Calculated properties

- tetragonal CaZrIr2 in P4/mmm, (110) slab, 9.1 Å thick layer: PBEsol surface energy 1.73 J/m²
- monoclinic Ta4Nb4AsP7 in Cm, substitutional Mo impurity at the Ta site (site 2 of 4), sublattice concentration 1/8: r2SCAN+SOC density of states within about 0.4 eV of the Fermi level 0.249 states/eV per atom